First-principles data

According to r2SCAN, the (111) surface of TaMo4Si3 (I4/mcm) has a work function φ of 4.32 eV.